Compound  Symmetry  System  Theory  Result
ZrAg₂Sr₂S₅  C2/m  -  r²SCAN  lattice parameter along the a axis 13.02 Å; length of lattice vector b 3.895 Å; c-axis lattice parameter 10.29 Å
Pt₇Sb  Fm3̄m  V_Pt⁰ (next to 12 Pt), 32 atoms per supercell  GGA-PBEsol  D(E) averaged from about 0.4 eV below to about 0.4 eV above EF 0.981 states/eV per atom